- SiO₂ on (001) silicon (model 2), O atom (bonded to 2 Si at 1.62 to 1.64 Å with an angle of 133°; 2.6 Å from the defect's centre; 1.5 Å into the amorphous SiO2 from the interface) at interstitial H (charge 0; spin moment 1 μB; 0.1 Å into the Si from the interface) in a stack: PBEsol ΔSCF on HSE06 geometries (remark: atoms' shifts narrowly missed their lab check; one small model of the interface; the mean of any spin-split line) core-level O 1s binding-energy shift (relative to the mean line inside the amorphous SiO2 without the defect) -0.61 eV
- α-cristobalite SiO₂(101) surface with 4.9 single silanol groups per nm², O atom (in C10H10O3Y; bonded to 2 O) of the adsorbed product of the step O-Y(C5H5)2* + O3 → O-Y(C5H5)(C5H5O3)* (earlier: YCp3 binds at O-H and loses Cp as CpH), θ = 0.61 nm⁻²: r2SCAN ΔSCF on r2SCAN+rVV10 geometries (remark: not checked against measurements; the product may have lower forms; less sure, as electrons probably drifted into a level that the hole pulls down) core-level O 1s binding-energy shift (relative to O bonded to 2 O in gaseous O3) -7.39 eV, final-state (screening) part of the O 1s shift (relative to O bonded to 2 O in gaseous O3) -2.46 eV